NiAs₂ [Pbca]
functional: HSE06
calculated energy band gap: 0.0 eV
observed: NiAs2 (β, rammelsbergite, marcasite type, Pnnm): band gap = 0.05 eV (ceramic, approximate thermal gap from 400-500 K data, sintered sample, resistivity versus temperature)

Ba₃SrGa₂Sb₂O₁₂ [Pn3̄m]
functional: evGW0
calculated energy band gap: 3.0 eV

Bi₂S [P3̄m1]
functional: r2SCAN
calculated energy band gap: 0.0 eV

CsCa₂₃Zr₃TaO₃₂ [Fmm2]
functional: r2SCAN0
calculated energy band gap: 6.3 eV

LiZn2BO4 [Pc]
functional: G0W0 with spin-orbit coupling
calculated energy band gap: 5.6 eV

Nb₆SiS₁₄ [P1]
functional: HSE06
calculated energy band gap: 0.1 eV

CsHf₈Ta₈C₈P₄Se₈ [P6̄m2]
functional: r2SCAN
calculated energy band gap: 0.0 eV

Rb₃Pd₉Ge₄Si₂ [Cm]
functional: r2SCAN
calculated energy band gap: 0.0 eV

Th₂PO₂ [P3̄m1]
functional: PBEsol
calculated energy band gap: 0.0 eV

SnGe₂O₆ [C2/c]
functional: r2SCANh
calculated energy band gap: 4.1 eV

NaLa₂SbO₆ [P2₁/c]
functional: HSE06
calculated energy band gap: 5.7 eV

ScRhO₃ [R32]
functional: HSE06
calculated energy band gap: 3.1 eV

Li16Zn8Al16Se39 [P1]
functional: HSE06
calculated energy band gap: 3.2 eV

Lu₂HfO₅ [Pnma]
functional: HSE06
calculated energy band gap: 5.0 eV

RbNaTiGeO₅ [Aem2]
functional: r2SCAN
calculated energy band gap: 3.6 eV

La₅Ge₂Te₂ [Cmce]
functional: r2SCAN+rVV10
calculated energy band gap: 0.0 eV

CsSnCl₃ [Pnma]
functional: r2SCAN+rVV10
calculated energy band gap: 1.2 eV
observed: CsSnCl3 (phase not stated): optical gap = 2.88 eV (optical transmission)

BN [P63mc]
functional: HSE06
calculated energy band gap: 6.9 eV
observed: BN (phase not stated): band gap = 6.4 eV (300 K, indirect)

Sc₄SeS₅ [C2/m]
functional: HSE06
calculated energy band gap: 1.0 eV

Y12Nb3MoO27N [P1]
functional: HSE06
calculated energy band gap: 2.2 eV

Bi₂Hf₂₄Zr₁₁Ge₁₁O₉₆ [P1]
functional: HSE06
calculated energy band gap: 2.5 eV

Tl2ReTc3O16 [I-4]
functional: HSE06
calculated energy band gap: 1.0 eV

Ta2N3 [C2/m], no spin
functional: r2SCAN
calculated energy band gap: 0.0 eV

TlGeCl₃ [P2₁2₁2₁]
functional: HSE06
calculated energy band gap: 3.7 eV